DFT results

H abstraction from HCOOH* forming HCOO* and H* on Mo(110) functionalized with 2.3 acac per nm², 1.75 nm² cell, acac: acetylacetonate
functional: harmonic transition-state theory on r²SCAN+rVV10//rev-vdW-DF2
remark: the same calculation in rev-vdW-DF2 missed its lab check on clean surfaces' barriers; the layer has a lower arrangement that the search missed; any barrier to entering the layer is left out
log10 γ (reaction probability per gas-phase collision with the surface, no blocking by the layer, 300 °C): 0.0

O substituting for N at the Σ3 (111)[1-10] symmetric tilt grain boundary in rock-salt TiN, one solute atom per 0.70 nm²
functional: RPBE
remark: not checked against measurements; the fracture surfaces are metastable
Rice-Wang change in cleavage work per impurity atom (negative when embrittling), impurity at its minimum-energy site on either cleaved surface: -2.07 eV

gas-phase channel e⁻ + Pt(CO)₂·C4H8O → Pt(CO)₂⁺ + C4H8O + 2 e⁻, thf: tetrahydrofuran
functional: ωB97M-V//ωB97X-D3(BJ)
remark: not checked against measurements; far from the other functionals
0 K thermochemical limit for the reaction: 8.99 eV

alpha-quartz SiO2 (P3221), C on Si's site next to a vacancy of O, net spin 0 μB at charge -2 and 1 μB at charge -3, in a metastable form at charge -2
functional: DFT-HSE06
remark: it has rearranged away from the named sites; an unsure charge correction; one vibration describes it poorly; such barriers missed their lab check, and real ones can be far lower
classical electron capture barrier at charge -2 from the configuration coordinate diagram: 1.41 eV

rutile TiO2 (P42/mnm), interstitial Mo
functional: DFT-HSE06
remark: the guest may have taken a host atom's site
nearest-neighbour Mo–O distance, charge state +4: 1.81 Å

H in place of one Si atom 0.4 Å below the Si-terminated ZrSi2(021) surface, axes c < a < b, H sits at the side of the vacancy, whose formation is included
functional: BEEF-vdW on rescaled rev-vdW-DF2 geometries
remark: the same calculation in rev-vdW-DF2 missed its lab check on pure metals
E_sub(H_Si), references ½ H₂ gas and solid Si: 0.69 eV
ΔE_seg (this site minus the equivalent site at 5.3 Å depth): -1.58 eV

amorphous oxide of Ga and Zn in the atomic ratio 1:1, O atom (bonded to 2 Ga and 2 Zn; 3.02 Å from the defect) at an O vacancy with one H 2.4 Å away (charge -1; as H on metal; the missing O was bonded to 1 Ga and 2 Zn; the metals nearest to the vacant site are Ga at 1.4 Å, Zn at 1.6 Å, Zn at 1.7 Å, Ga at 3.3 Å and Ga at 3.4 Å)
functional: HSE06 on r²SCAN geometries
remark: such values missed their lab check; a learned potential made the glass; metals trap two of the electrons
oxygen-17 quadrupolar coupling C_Q: -3.42 MHz

4H-carborundum, F_C–Ti_Si pair, 4H polytype, charge 0, spin 1/2, on the hexagonal site of Si and the quasi-cubic site of C, about Cs symmetry, nucleus: Ti with 3 C at 1.99 to 2.08 Å and 1 F at 2.02 Å, part of the defect and with the most spin
functional: DD-PBE0 on HSE06 geometries
spin density integrated over the atom's Voronoi cell: 0.507 electrons

monoclinic HfO₂(1̄11) fluorinated to 18.3 F atoms/nm², surface F atom (bonded to Hf, and to Ti of the adsorbate; level with the adsorbate-free surface's top heavy atom; one of 2 alike) beside intact adsorbed TiCl4, coverage 0.76 per nm²
functional: r²SCAN+rVV10
remark: the surface is metastable, as it has a lower form; partly dissociated, with a bond stretched by over 18%; a bond of the surface opens
d(F–Hf): 2.03 Å
F–Ti(ads) bond length: 2.07 Å

O-vacancy defect near the interface between HfSiO₄ and Si(001), 7.1 Å into the amorphous HfSiO4 from interface 1, the upper (001) face of Si against HfSiO4, at a site bonded to 2 Hf + 1 Si
functional: HISS
remark: one site in one model; one charge is only metastable; a nearby site is lower; a lower state of another sort isn't counted; not converged with the cell's size; a lower structure may be missing; the same calculation in HSE06 missed its lab check
+2/+1 trap level above the silicon valence band edge: 2.11 eV

hexagonal 2H-MoTe₂ (P63/mmc) with Te sites 1.56% occupied by As (4.1×10²⁰ dopants/cm³), bulk layered crystal, periodic array of neutral dopants, at the undoped r2SCAN+rVV10 lattice
functional: r²SCAN on r²SCAN+rVV10 geometries
remark: the same calculation in HSE06 missed its lab check
effect of spin-orbit interaction on the optical effective mass m*_opt (pure host, rigid bands, equal hole count): -12 %

WSi2 (I4/mmm), free-standing 4.09 nm thick (110) film, 18 atomic layers, 300 K, current along [1-10]
functional: DFT-r2SCAN
remark: not checked against measurements
ballistic Landauer conductance per unit width at μ − EF = -0.2 eV: 10.6 G₀/nm
ballistic Landauer conductance per unit width at μ − EF = -0.1 eV: 8.94 G₀/nm
ballistic Landauer conductance per unit width at μ − EF = +0.1 eV: 12.5 G₀/nm
ballistic Landauer conductance per unit width at μ − EF = +0.2 eV: 12.4 G₀/nm